Calculated properties

Crystal; Symmetry; Theory; Result
rammelsbergite (NiAs2); Pnnm; GGA-PBEsol; density of states within about 0.2 eV of the Fermi energy 0.406 states/eV per atom
Ti3Cu2Al2; I4mm, tetragonal; MACE-MPA-0 (machine-learned potential); "Hill shear modulus 60.49 GPa; Hill-averaged Young's modulus 157.1 GPa; single-crystal elastic constant C11 181.7 GPa; single-crystal elastic constant C12 87.69 GPa; single-crystal elastic constant C13 110.2 GPa; single-crystal elastic constant C33 192.8 GPa"